Compound; Symmetry; Functional; Result; experiment
In5LiTe8; P-42m; r²SCAN+rVV10; calculated Eg 1.02 eV; -
SiSe2; P2_1/c; DFT-HSE06; calculated Eg 3.11 eV; SiSe2 (phase not stated): band gap 2.4 eV
GaCa; Cmcm; PBEsol, harmonic; "lowest Γ-point optical phonon frequency (PBEsol, negative if imaginary) 111 cm⁻¹; ω_max(Γ) (PBEsol, no NAC) 216 cm⁻¹; PBEsol-calculated frequency of the lowest-lying cell-doubling phonon (negative for an unstable mode) 43 cm⁻¹; largest imaginary phonon frequency from PBEsol (shown as negative, 0 if none) 0 cm⁻¹; maximum lattice vibrational frequency at the PBEsol level 216 cm⁻¹; PBEsol mean phonon frequency ⟨ω⟩ 134 cm⁻¹"; -
VNb3Lu4O16; C2; r²SCAN+rVV10; "crystal density 7.64 g cm⁻³; cohesive energy of the solid 7.14 eV per atom"; -